First-principles data

With DFT-PBEsol, we obtain for BaLi2HfSe3S [Cm] a CBM effective mass of 0.76 mₑ.

Calculations on Rh2As2SeS [Pm] with MACE-MPA-0+D3(BJ) (machine-learned potential) yield a volume of 17 Å^3/atom.